[MACE-MPA-0 (machine-learned potential)] SrCuSnO4 (space group I4mm): V/N = 13.0 Å3/atom
[GGA-PBEsol] orthorhombic Pb3HfNb2O9 (space group Cmmm), -1% biaxial strain parallel to (001): V/N = 13.2 Å3/atom